DFT results

* In2Ga4P3Sb3 (space group Pmm2), neutral indium antisite on the gallium site (next to 4 P), 24-atom supercell, elemental reference states: r²SCAN formation enthalpy 0.04 eV
* hafnium titanium nitride HfTiN (space group Cmmm), neutral titanium antisite on the hafnium site, 24-atom supercell, elemental reference states: PBEsol formation enthalpy 0.04 eV
* InGaSb2 (space group Cm), neutral Sb vacancy (next to 4 In and 2 Sb), 32-atom cell, from the pure elements: r²SCAN (remark: doubtful: it includes the strain energy of another functional's geometry) formation enthalpy 0.54 eV
* rhombohedral potassium niobium oxide (space group R3m), neutral niobium vacancy, 35-atom supercell, elemental reference states: r²SCAN (remark: doubtful: it includes the strain energy of another functional's geometry) formation enthalpy 17.67 eV
* CdTiPAs (space group R3m), neutral titanium vacancy, +1% biaxial strain in the (0001) plane of the ordered structure, 32-atom supercell, referenced to the pure elements: PBE (remark: doubtful: it includes the strain energy of another functional's geometry) formation enthalpy 2.21 eV
* Pt2S2SeTe (space group P3m1), neutral interstitial platinum, 24-atom supercell, elemental reference states: r²SCAN+rVV10 (remark: doubtful: it includes the strain energy of another functional's geometry) formation enthalpy 1.99 eV
* strontium lead titanium oxide SrPbTi2O6 (space group Pmm2), neutral oxygen vacancy (site 1 of 4), 30-atom supercell, elemental reference states: SCAN (remark: doubtful: it includes the strain energy of another functional's geometry) formation enthalpy 6.21 eV
* ordered Sn0.125Ge0.875 (space group I-42m), neutral germanium vacancy (site 3 of 3), supercell size: 32 atoms, chemical potential limit: Sn-rich: revPBE (remark: doubtful: it includes the strain energy of another functional's geometry) formation enthalpy 1.78 eV
* palladium tantalum niobium sulfide PdTaNbS6 (space group Cm), neutral hydrogen at an interstitial site, 27-atom supercell, elemental reference states: PBE (remark: doubtful: it includes the strain energy of another functional's geometry) formation enthalpy 0.11 eV
* GeSi2N4 (space group Cc), neutral nitrogen vacancy (site 2 of 4), 28-atom supercell, elemental reference states: PBE (remark: doubtful: it includes the strain energy of another functional's geometry) formation enthalpy 2.97 eV
* γ-Ge3N4 (space group Fd-3m), neutral Ge vacancy (4-fold site), 28-atom cell, N-rich: SCAN (remark: doubtful: it includes the strain energy of another functional's geometry) formation enthalpy 8.22 eV
* indium gallium aluminum nitride InGaAl2N4 (space group P-42m), neutral gallium antisite on the indium site, 32-atom supercell, elemental reference states: PBEsol formation enthalpy -1.46 eV
* MnFeNi (space group P3m1), neutral Mn-on-Fe antisite, 27-atom cell, from the pure elements: PBEsol formation enthalpy -0.14 eV
* Ir2PtPdSi4 (space group Pm), neutral Pt vacancy, 32-atom cell, from the pure elements: MS2 (remark: doubtful: it includes the strain energy of another functional's geometry) formation enthalpy 2.60 eV
* WB4 (space group Immm), neutral W vacancy, under +1.5% of biaxial strain in the (001) plane, 40-atom cell, W-rich: PBEsol formation enthalpy 4.92 eV
* zirconium platinum silicide ZrPt3Si4 (space group Pm), neutral platinum antisite on the silicon site (site 4 of 4), 32-atom supercell, elemental reference states: r²SCAN formation enthalpy -0.11 eV
* titanium platinum germanide TiPtGe (space group I-4m2), neutral titanium antisite on the germanium site, +0.8% biaxial strain in the (001) plane of the ordered structure, 24-atom supercell, referenced to the pure elements: SevenNet-l3i5+D3(BJ) (machine-learned potential) formation enthalpy 1.95 eV
* ordered Zr0.25Ti0.75N (space group Pm-3m), neutral titanium antisite on the zirconium site, 32-atom supercell, elemental reference states: LDA (remark: doubtful: it includes the strain energy of another functional's geometry) formation enthalpy -0.16 eV
* lanthanum titanium bismuth oxide La2TiBiO6 (space group R3), neutral hydrogen at an interstitial site, 30-atom supercell, elemental reference states: LDA (remark: doubtful: it includes the strain energy of another functional's geometry) formation enthalpy -0.54 eV
* KCaCO3F (space group P-6m2), neutral Ca interstitial, 28-atom cell, from the pure elements: SevenNet-l3i5+D3(BJ) (machine-learned potential) formation enthalpy 1.08 eV
* wurtzite aluminium phosphide, neutral fluorine at an interstitial site, supercell size: 36 atoms, chemical potential limit: P-rich: LDA formation enthalpy -2.37 eV
* ordered Mg0.25Zn0.75O (space group P3m1), neutral zinc antisite on the magnesium site, 32-atom supercell, elemental reference states: r²SCAN formation enthalpy 2.44 eV
* In3Ga2As3Sb2 (space group Cm), neutral arsenic antisite on the indium site (next to 1 As and 3 Sb), 30-atom supercell, elemental reference states: r²SCAN formation enthalpy 1.38 eV
* hexagonal LiO (space group P63/mmc), neutral Li vacancy (site 2 of 2), 32-atom cell, O-rich: LDA (remark: doubtful: it includes the strain energy of another functional's geometry) formation enthalpy 0.25 eV